First-principles data

r2SCAN+rVV10 run on Ag(111) surface carrying 27.8 adsorbed fluorine atoms per nm², with no termination before adsorption, reaction 1/2 F2(g) → F(surface), surface unit cell of 0.86 nm² (remark: this method missed its lab check; a rebuilt layer, which a real surface needn't reach) finished: mean energy of reaction for building up this coverage from zero = -2.53 eV, avg. reaction energy, initial coverage 20.9 nm⁻², final coverage as stated = -2.28 eV
RPBE//r2SCAN+rVV10 run on Au(111) surface carrying 1.1 adsorbed oxygen atoms per nm², with no termination before adsorption, reaction 1/2 O2(g) → O(surface), surface unit cell of 0.87 nm² (remark: r2SCAN+rVV10 missed its lab check) finished: mean energy of reaction for building up this coverage from zero = 0.40 eV
rev-vdW-DF2//r2SCAN+rVV10 run on AlN(0001) with a 3/4 ratio of F to top-layer Al, after replacement of 4.0 N per nm² with 3 F per N, reaction N(surface) + 3 HF(g) → 3 F(surface) + NH3(g), surface unit cell of 1.00 nm² (remark: not checked against measurements; a rebuilt layer, which a real surface needn't reach; the polar slab has an unscreened field) finished: mean energy of reaction for building up this coverage from zero = -4.07 eV, avg. reaction energy, initial coverage 3.0 nm⁻², final coverage as stated = -3.61 eV
HSE06//r2SCAN+rVV10 run on Cl-adsorbed diamond(100) (θ = 19.8 Cl/nm², clean starting surface: 2×1, symmetric dimers), reaction HCl(g) → Cl(surface) + 1/2 H2(g), surface unit cell of 1.01 nm² (remark: r2SCAN+rVV10 missed its lab check on metals; a rebuilt layer, which a real surface needn't reach; r2SCAN+rVV10's magnetism here may be an artefact) finished: mean energy of reaction for building up this coverage from zero = 0.53 eV
HSE06//r2SCAN+rVV10 run on α-Al2O3(1-102) (initially bare) after replacement of 4.1 O/nm² with 2 Br per O, reaction O(surface) + 2 HBr(g) → 2 Br(surface) + H2O(g), surface unit cell of 1.22 nm² (remark: not checked against measurements; a rebuilt layer, which a real surface needn't reach) finished: mean energy of reaction for building up this coverage from zero = -0.76 eV, avg. reaction energy, initial coverage 1.6 nm⁻², final coverage as stated = -0.55 eV
rev-vdW-DF2//r2SCAN+rVV10 run on initially bare tetragonal SrTiO3(001), SrO-ended, after replacing 9.9 O per nm² by S, reaction O(surface) + 1/2 S2(g) → S(surface) + 1/2 O2(g), 1.21 nm² cell (remark: not checked against measurements; the slab may be too thin; this coverage is unstable against its neighbours, or a lower structure was missed) finished: mean energy of reaction for building up this coverage from zero = 1.81 eV
rev-vdW-DF2//r2SCAN+rVV10 run on Pd(100) surface carrying 9.9 adsorbed chlorine atoms per nm², with no termination before adsorption, reaction 1/2 Cl2(g) → Cl(surface), surface unit cell of 1.21 nm² (remark: r2SCAN+rVV10 missed its lab check; its electronic state is in doubt; r2SCAN+rVV10's magnetism here may be an artefact) finished: mean energy of reaction for building up this coverage from zero = -1.39 eV, avg. reaction energy, initial coverage 6.6 nm⁻², final coverage as stated = -0.68 eV
rev-vdW-DF2//r2SCAN+rVV10 run on 4H-SiC(0001) surface with every top-layer Si capped by one H, after 9.2 H per nm² are exchanged for I, reaction H(surface) + HI(g) → I(surface) + H2(g), surface unit cell of 0.98 nm² (remark: r2SCAN+rVV10 missed its lab check on metals; a rebuilt layer, which a real surface needn't reach; on the hexagonally stacked one of this polytype's two terraces) finished: mean energy of reaction for building up this coverage from zero = 0.15 eV, avg. reaction energy, initial coverage 6.1 nm⁻², final coverage as stated = 1.32 eV
rev-vdW-DF2//r2SCAN+rVV10 run on Rh(100) surface carrying 27.9 adsorbed fluorine atoms per nm², with no termination before adsorption, reaction F(g) → F(surface), surface unit cell of 1.15 nm² (remark: r2SCAN+rVV10 missed its lab check; a rebuilt layer, which a real surface needn't reach; its electronic state is in doubt; r2SCAN+rVV10's magnetism here may be an artefact) finished: mean energy of reaction for building up this coverage from zero = -3.32 eV
r2SCAN+rVV10 run on initially clean, siloxane-terminated α-quartz SiO2(0001) with 3.5 O/nm² replaced by Cl (2 Cl per O), reaction O(surface) + Cl2(g) → 2 Cl(surface) + 1/2 O2(g), surface unit cell of 1.44 nm² (remark: not checked against measurements; a rebuilt layer, which a real surface needn't reach) finished: mean energy of reaction for building up this coverage from zero = 0.09 eV
r2SCAN+rVV10 run on W(110) surface carrying 3.5 adsorbed bromine atoms per nm², with no termination before adsorption, reaction HBr(g) → Br(surface) + 1/2 H2(g), surface unit cell of 0.85 nm² (remark: this method missed its lab check) finished: mean energy of reaction for building up this coverage from zero = -2.37 eV
RPBE//r2SCAN+rVV10 run on initially bare Nb(110), after adsorbing 1.1 F per nm², reaction 1/2 F2(g) → F(surface), 0.92 nm² cell (remark: r2SCAN+rVV10 missed its lab check) finished: mean energy of reaction for building up this coverage from zero = -4.32 eV
rev-vdW-DF2//r2SCAN+rVV10 run on initially bare In0.5Ga0.5As(110), after adsorbing 4.1 Cl per nm², reaction 1/2 Cl2(g) → Cl(surface), 1.46 nm² cell (remark: r2SCAN+rVV10 missed its lab check on metals; a rebuilt layer, which a real surface needn't reach; the alloy is an ordered stand-in) finished: mean energy of reaction for building up this coverage from zero = -1.73 eV, avg. reaction energy, initial coverage 2.7 nm⁻², final coverage as stated = -1.52 eV
r2SCAN+rVV10 run on Al(100) surface carrying 6.3 adsorbed bromine atoms per nm², with no termination before adsorption, reaction HBr(g) → Br(surface) + 1/2 H2(g), surface unit cell of 1.27 nm² (remark: this method missed its lab check; a rebuilt layer, which a real surface needn't reach) finished: mean energy of reaction for building up this coverage from zero = -1.51 eV
rev-vdW-DF2//r2SCAN+rVV10 run on rearranged form of bare C54-TiSi2(001), after adsorbing 3.8 S per nm², reaction S(g) → S(surface), 1.57 nm² cell (remark: not checked against measurements; a rebuilt layer, which a real surface needn't reach) finished: mean energy of reaction for building up this coverage from zero = -5.21 eV
r2SCAN+rVV10 run on initially bare Si-Co-Si-trilayer-terminated CoSi2(111) after adsorption of 0.9 Cl per nm², reaction HCl(g) → Cl(surface) + 1/2 H2(g), surface unit cell of 1.10 nm² (remark: not checked against measurements) finished: mean energy of reaction for building up this coverage from zero = -1.18 eV
r2SCAN+rVV10 run on initially bare ZrN(100) after substitution of 2.4 N per nm², each by 2 O, reaction N(surface) + O2(g) → 2 O(surface) + 1/2 N2(g), surface unit cell of 0.84 nm² (remark: not checked against measurements; a rebuilt layer, which a real surface needn't reach) finished: mean energy of reaction for building up this coverage from zero = -6.10 eV
rev-vdW-DF2//r2SCAN+rVV10 run on Ru(10-10) surface carrying 13.1 adsorbed iodine atoms per nm², with no termination before adsorption, reaction I(g) → I(surface), surface unit cell of 0.92 nm² (remark: r2SCAN+rVV10 missed its lab check; a rebuilt layer, which a real surface needn't reach; its electronic state is in doubt; r2SCAN+rVV10's magnetism here may be an artefact) finished: mean energy of reaction for building up this coverage from zero = -2.33 eV
rev-vdW-DF2//r2SCAN+rVV10 run on initially bare GaAs(110), after adsorbing 11.8 Cl per nm², reaction 1/2 Cl2(g) → Cl(surface), 1.35 nm² cell (remark: r2SCAN+rVV10 missed its lab check on metals; a rebuilt layer, which a real surface needn't reach) finished: avg. reaction energy, initial coverage 8.9 nm⁻², final coverage as stated = -1.26 eV
HSE06//r2SCAN+rVV10 run on initially bare InP(110), after adsorbing 8.2 O per nm², reaction O(g) → O(surface), 1.47 nm² cell (remark: r2SCAN+rVV10 missed its lab check on metals; a rebuilt layer, which a real surface needn't reach) finished: mean energy of reaction for building up this coverage from zero = -5.66 eV
RPBE//r2SCAN+rVV10 run on clean p(2×2)-reconstructed Ge(100) surface with asymmetric (buckled) dimers after uptake of 3.1 S atoms/nm², reaction S(g) → S(surface), surface unit cell of 1.28 nm² (remark: r2SCAN+rVV10 missed its lab check on metals; a rebuilt layer, which a real surface needn't reach) finished: mean energy of reaction for building up this coverage from zero = -3.66 eV
r2SCAN+rVV10 run on Ir(100) surface carrying 10.2 adsorbed bromine atoms per nm², with no termination before adsorption, reaction 1/2 Br2(g) → Br(surface), surface unit cell of 1.18 nm² (remark: this method missed its lab check) finished: mean energy of reaction for building up this coverage from zero = -1.65 eV, avg. reaction energy, initial coverage 6.8 nm⁻², final coverage as stated = -0.51 eV
rev-vdW-DF2//r2SCAN+rVV10 run on 6.0 nm⁻² HF adsorbed on β-Si3N4(10-10) with 4.5 nm⁻² NH2 and 4.5 nm⁻² NH, reaction HF(g) → HF(surface, split or whole), surface unit cell of 1.32 nm² (remark: not checked against measurements) finished: mean energy of reaction for building up this coverage from zero = -1.34 eV, avg. reaction energy, initial coverage 4.5 nm⁻², final coverage as stated = -1.05 eV
rev-vdW-DF2//r2SCAN+rVV10 run on GaN(0001) surface precovered with 3/4 ML NH2 and 1/4 ML NH3 atop Ga, with 1.9 HF per nm² then adsorbed, reaction HF(g) → HF(surface, split or whole), surface unit cell of 1.05 nm² (remark: not checked against measurements; the polar slab has an unscreened field) finished: mean energy of reaction for building up this coverage from zero = -1.44 eV, avg. reaction energy, initial coverage 1.0 nm⁻², final coverage as stated = -1.33 eV
rev-vdW-DF2//r2SCAN+rVV10 run on clean p(2×2)-reconstructed Si(100) surface with asymmetric (buckled) dimers after uptake of 3.4 I atoms/nm², reaction HI(g) → I(surface) + 1/2 H2(g), surface unit cell of 1.18 nm² (remark: r2SCAN+rVV10 missed its lab check on metals) finished: mean energy of reaction for building up this coverage from zero = -1.86 eV
rev-vdW-DF2//r2SCAN+rVV10 run on bare m-ZrO2(001) in a rearranged geometry after 1:2 exchange of oxygen for chlorine at 5.6 O sites/nm², reaction O(surface) + Cl2(g) → 2 Cl(surface) + 1/2 O2(g), surface unit cell of 1.07 nm² (remark: not checked against measurements; a rebuilt layer, which a real surface needn't reach) finished: mean energy of reaction for building up this coverage from zero = -0.53 eV
r2SCAN+rVV10 run on Ta(110) surface carrying 4.3 adsorbed chlorine atoms per nm², with no termination before adsorption, reaction HCl(g) → Cl(surface) + 1/2 H2(g), surface unit cell of 0.92 nm² (remark: this method missed its lab check) finished: mean energy of reaction for building up this coverage from zero = -2.76 eV
r2SCAN+rVV10 run on fluorinated anatase TiO2(001) with 4.7 terminal F per nm², after adsorption of 1.6 HF per nm², reaction HF(g) → HF(surface, split or whole), surface unit cell of 1.28 nm² (remark: not checked against measurements; a rebuilt layer, which a real surface needn't reach) finished: mean energy of reaction for building up this coverage from zero = -1.35 eV, avg. reaction energy, initial coverage 0.8 nm⁻², final coverage as stated = -1.54 eV
r2SCAN+rVV10 run on initially clean rutile GeO2(110) with 5.6 O atoms per nm² each replaced by 2 F atoms, reaction O(surface) + F2(g) → 2 F(surface) + 1/2 O2(g), surface unit cell of 1.07 nm² (remark: not checked against measurements; sensitive to the slab's thickness) finished: mean energy of reaction for building up this coverage from zero = -4.43 eV
r2SCAN+rVV10 run on rearranged form of hydroxylated hexagonal La2O3(0001), with OH, after adsorbing 5.0 HCl per nm², reaction HCl(g) → HCl(surface, split or whole), 1.20 nm² cell (remark: not checked against measurements; a rebuilt layer, which a real surface needn't reach) finished: mean energy of reaction for building up this coverage from zero = -2.22 eV, avg. reaction energy, initial coverage 3.3 nm⁻², final coverage as stated = -2.02 eV
HSE06//r2SCAN+rVV10 run on Si0.5Ge0.5(100) p(2×2) buckled-dimer surface with 1.6 O atoms nm⁻² adsorbed on the initially clean surface, reaction H2O(g) → O(surface) + H2(g), surface unit cell of 1.23 nm² (remark: r2SCAN+rVV10 missed its lab check on metals; a rebuilt layer, which a real surface needn't reach; one random arrangement of the alloy) finished: mean energy of reaction for building up this coverage from zero = -1.08 eV
RPBE//r2SCAN+rVV10 run on bixbyite-structure Y2O3(111) slab, originally clean, partially S-exchanged (3.1 O per nm² replaced), reaction O(surface) + H2S(g) → S(surface) + H2O(g), surface unit cell of 1.94 nm² (remark: not checked against measurements) finished: mean energy of reaction for building up this coverage from zero = 0.08 eV, avg. reaction energy, initial coverage 1.5 nm⁻², final coverage as stated = 0.23 eV